First-principles data

otherwise Cl-covered Ge(001)-2×1, reaction F* + H* → HF(g) (recombinative desorption) at the two atoms of one dimer (Ge-F and Ge-H), 2.56 nm² cell; transition-state theory on rev-vdW-DF2//r2SCAN+rVV10 (remark: r2SCAN+rVV10 missed its lab check on barriers); common logarithm of the reaction rate constant over the barrier (s⁻¹) at T = 300 °C: 0.7; common logarithm of the reaction rate constant over the barrier (s⁻¹) at T = 400 °C: 2.5; common logarithm of the reaction rate constant over the barrier (s⁻¹) at T = 500 °C: 3.9
otherwise uncovered (10-10) GaN at a lateral lattice strain of −1.5%, reaction H* + H* → H2(g) (recombinative desorption) at two bonded surface atoms (Ga-H and N-H), 1.28 nm² surface cell; transition-state theory on ωB97M-V//r2SCAN+rVV10 (remark: r2SCAN+rVV10 missed its lab check on barriers); common logarithm of the reaction rate constant over the barrier (s⁻¹) at T = 700 °C: -0.1; common logarithm of the reaction rate constant over the barrier (s⁻¹) at T = 900 °C: 2.2; common logarithm of the reaction rate constant over the barrier (s⁻¹) at T = 1100 °C: 3.9